First-principles data

Q: What does PBEsol with spin–orbit coupling give for Ti3W [Cmcm]?
A: The electrical resistivity at 300 K is 120.0 uOhm cm.

Q: What does PBEsol with spin–orbit coupling give for Th3P4-type La3Te4?
A: The electrical resistivity at 300 K is 190.0 uOhm cm.
In experiments on it, the resistivity is 250 μΩ cm (300 K).

Task: estimate the PBEsol with spin–orbit coupling result for HfN2Ti [R-3m].
Answer: electrical resistivity at 300 K 17.0 uOhm cm

Task: estimate the r2SCAN meta-GGA result for Cu2PTi [I41/amd].
Answer: electrical resistivity at 300 K 39.0 uOhm cm